{"compound": "bare platinum(111)", "system": "tetrakis(dimethylamido)hafnium adsorbed on a full inhibitor layer of butanal (bound by butanal → C4H7O* + ½ H2; 5.4 per nm²), less one molecule per cell,, cell footprint 1.67 nm², gas pressure set to 10 Pa", "method": "transition-state theory on rev-vdW-DF2//r2SCAN+rVV10", "remark": "not checked against measurements; the reference layer relaxed to a lower form; with estimated vibrations", "log10 of the equilibrium fractional coverage by the intact molecule, ignoring reactions (250 °C)": -10.9}
{"compound": "bare copper(111)", "system": "reaction Ru(tmm)(CO)3 → Ru(tmm)(CO)2* + CO* (Ru(tmm)(CO)3 = tricarbonyl(trimethylenemethane)ruthenium) at a full inhibitor layer of (dimethylamino)dimethyl(octyl)silane (bound by SiMe2(nOct)(NMe2) → SiC12H28N* + ½ H2; 1.3 per nm²), supercell area of 1.48 nm²", "method": "r2SCAN+rVV10", "remark": "the inhibitors move aside, over an unknown barrier", "Bader charge of the reacting Ru atom at the transition state [e]": 0.70, "Bader charge of the reacting C atom at the transition state [e]": 0.72}
{"compound": "bare molybdenum(110)", "system": "reaction C6H17N2Si* → CH2* + C5H15N2Si* at a full inhibitor layer of bis(dimethylamino)dimethylsilane (bound by SiMe2(NMe2)2 → SiC6H17N2* + ½ H2; 2.0 per nm²), supercell area of 1.54 nm²", "method": "transition-state theory on rev-vdW-DF2//r2SCAN+rVV10", "remark": "r2SCAN+rVV10 missed its lab check on layers' densities and losses; the products may lie far above their lowest places; with estimated vibrations", "log10 of the reverse rate constant in s⁻¹ (250 °C)": 8.2}
{"compound": "amorphous HfO2 with 6.7 OH/nm²", "system": "reaction Hf(NO3)4 → Hf(NO3)3* + NO3* at a full inhibitor layer of butanethiol (bound by BuSH + OH* → C4H9S* + H2O; 3.3 per nm²), less one molecule per cell,, supercell area of 1.19 nm²", "method": "HSE06-D3(BJ)//r2SCAN+rVV10", "remark": "not checked against measurements; in the adsorbed product the ligand only bridges to the surface; one patch of a glass that a learned potential made", "reaction energy (from the separated reactants to the adsorbed products) [eV]": -1.23}
{"compound": "amorphous TiO2 with 4.1 OH per nm²", "system": "reaction O-H* + TiCl4 → O-TiCl3* + HCl at a full inhibitor layer of (dimethylamino)trimethylsilane (bound by SiMe3(NMe2) + H* → SiC3H9* + C2H7N; 3.4 per nm²), less one molecule per cell,, 1.46 nm² cell", "method": "r2SCAN+rVV10", "remark": "one patch of a glass that a learned potential made", "reacting H-Cl distance at the transition state [Å]": 1.51, "reacting Ti-O distance at the transition state [Å]": 2.20, "reacting O-H distance at the transition state [Å]": 1.24, "reacting Ti-Cl distance at the transition state [Å]": 2.86}
{"compound": "bare ruthenium(0001)", "system": "reaction Ru(acac)2(CO)2 → Ru(acac)2(CO)* + CO* (Ru(acac)2(CO)2 = bis(acetylacetonato)dicarbonylruthenium) at a full inhibitor layer of acetylacetone (enol) (bound by Hacac → C5H7O2* + ½ H2; 2.5 per nm²), supercell area of 1.57 nm²", "method": "optB88-vdW//r2SCAN+rVV10", "remark": "not checked against measurements; other bonds change too", "reaction energy (from the separated reactants to the adsorbed products) [eV]": 0.29}
{"compound": "clean TiN (100) facet", "system": "reaction 2 PC4H10O3* → PC4H10O2* + PC4H9O3* + HO* at a full inhibitor layer of butylphosphonic acid (bound by BuPO3H2 → PC4H10O3* + ½ H2; 5.6 per nm²), supercell area of 1.78 nm²", "method": "r2SCAN+rVV10", "remark": "this method missed its lab check on layers' densities and losses; other bonds change too; the products may lie far above their lowest places", "reaction energy (to the adsorbed products) [eV]": 2.65}
{"compound": "clean c-TaN(100), distorted", "system": "reaction Ru(dmbd)(CO)3 → C9H9O3Ru* + H* (by C-H scission, on the surface's metal atoms; Ru(dmbd)(CO)3 = tricarbonyl(2,3-dimethylbutadiene)ruthenium), cell footprint 1.54 nm², gas pressure set to 10 Pa", "method": "transition-state theory on optB88-vdW//r2SCAN+rVV10", "remark": "r2SCAN+rVV10 missed its lab check on sticking probabilities; a structure isn't fully relaxed; assumes that the H is carried off; includes a rearrangement of the surface; its electronic state is in doubt; other bonds change too; the adsorbed molecule has a nearly broken bond; the ideal slab's distortion is peculiar to this cell; with estimated vibrations", "log10 of the net rate per site in s⁻¹, ignoring competing reactions (150 °C)": 1.6, "log10 of the net rate per site in s⁻¹, ignoring competing reactions (250 °C)": 3.7, "log10 of the net rate per site in s⁻¹, ignoring competing reactions (350 °C)": 4.1, "log10 of the net rate per site in s⁻¹, ignoring competing reactions (450 °C)": 4.1}
{"compound": "amorphous Al2O3 with 7.2 OH/nm²", "system": "reaction O-[C8H11O2Si]* + MoCl5 → O-MoCl4* + [C8H11O2Si]Cl at a full inhibitor layer of trimethoxy(phenyl)silane (bound by SiPh(OMe)3 + H* → SiC8H11O2* + CH4O; 1.8 per nm²), supercell area of 1.11 nm²", "method": "HSE06-D3(BJ)//r2SCAN+rVV10", "remark": "not checked against measurements; a product has no bond to the surface, and might desorb; one patch of a glass that a learned potential made; the slab has a lower form", "reaction energy (from the separated reactants to the adsorbed products) [eV]": -1.43}
{"compound": "OH-terminated wurtzite ZnO(0001) with a bridging hydroxyl density of 5.6 nm⁻²", "system": "reaction O-[C3H9Si]* + HfCl4 → O-HfCl3* + [C3H9Si]Cl at a full inhibitor layer of (dimethylamino)trimethylsilane (bound by SiMe3(NMe2) + H* → SiC3H9* + C2H7N; 2.8 per nm²), less one molecule per cell,, cell footprint 1.44 nm², gas pressure set to 10 Pa", "method": "transition-state theory on ωB97M-V//r2SCAN+rVV10", "remark": "not checked against measurements; an unconfirmed saddle; other bonds change too; the polar slab has an unscreened field; with estimated vibrations", "log10 of the net rate per site in s⁻¹, ignoring competing reactions (150 °C)": -16.4, "log10 of the net rate per site in s⁻¹, ignoring competing reactions (250 °C)": -10.7, "log10 of the net rate per site in s⁻¹, ignoring competing reactions (350 °C)": -6.9}
{"compound": "disordered RuO2 layer on Ru(0001), with 3.8 OH per nm² (a model of ruthenium's native oxide)", "system": "reaction O-H* + MoO2Br2 → O-MoOBr2(OH)*, 1.57 nm² cell, gas at 10 Pa", "method": "transition-state theory on rev-vdW-DF2//r2SCAN+rVV10", "remark": "this method missed its lab check on sticking probabilities; a structure isn't fully relaxed; includes a change of the surface's moments; its electronic state is in doubt; one patch of a glass that a learned potential made; other bonds change too; the adsorbed molecule has a nearly broken bond; the product can fall back, so it assumes a further step that takes 1 s; with estimated vibrations", "log10 of the net rate per site in s⁻¹, ignoring competing reactions (150 °C)": -7.7, "log10 of the net rate per site in s⁻¹, ignoring competing reactions (250 °C)": -6.3, "log10 of the net rate per site in s⁻¹, ignoring competing reactions (350 °C)": -7.0, "log10 of the net rate per site in s⁻¹, ignoring competing reactions (450 °C)": -8.0}
{"compound": "β-Si3N4(0001) surface with 6.0 Cl atoms and 6.0 NH groups per nm²", "system": "reaction Cl* + Hf(NMe2)4 → NMe2* + HfCl(NMe2)3 (Hf(NMe2)4 = tetrakis(dimethylamido)hafnium), supercell area of 1.50 nm²", "method": "r2SCAN+rVV10", "remark": "not checked against measurements", "reaction energy (from the separated reactants to the adsorbed products) [eV]": -1.44, "reaction energy (from the separated reactants to the separated products) [eV]": -0.88, "desorption energy of the gaseous product [eV]": 0.56}